Calculated properties

clean TiN(100), Cl atom (bonded to W) of intact adsorbed WOCl4, adsorbed at a surface density of 0.86 × 10¹⁴ per cm²
functional: r2SCAN ΔSCF on r2SCAN+rVV10 geometries
remark: not checked against measurements
Cl 2p3/2 BE shift, initial-state part (adsorbate-free surface WF added, reference: Cl bonded to W in gas-phase WOCl4): -3.55 eV